1. zinc-blende GaP (space group #216), Cd–H defect pair (Cd_Ga–H_i), -1 charge state, S = 1/2, near-C3v symmetry: r²SCAN on HSE06 geometries (remark: this charge is never the stable one) total spin population on the Cd atoms 0.16 electrons, total spin population on the Ga atoms 0.27 electrons, total spin population on the H atoms 0.17 electrons, total spin population on the P atoms 0.40 electrons